First-principles data

H-terminated Si(111) with 7.8 H per nm² replaced by F, one impact of a neutral 50 eV Ar atom, normal incidence, aim point 0.1 Å from the highest-lying Si, line–atom distances 0.10 Å (F, 1.6 Å above top) and 0.10 Å (Si, at top), 0 K slab, depth = distance below the highest host atom, negative when above / r²SCAN molecular dynamics (remark: one trajectory, not a mean) / distance from the projectile to its nearest atom (at 44.5 fs) 3.23 Å / distance from the projectile to its nearest atom (at 69.6 fs) 2.70 Å / distance from the projectile to its nearest atom (at 99.3 fs) 2.46 Å / distance from the projectile to its nearest atom (at 136.9 fs) 2.80 Å / distance from the projectile to its nearest atom (at 206.4 fs) 3.10 Å / distance from the projectile to its nearest atom (at 241 fs) 3.33 Å